Computed values

## rhombohedral Sr4NiRe2O12 [#166]
HSE results
computed bandgap: 3.14 eV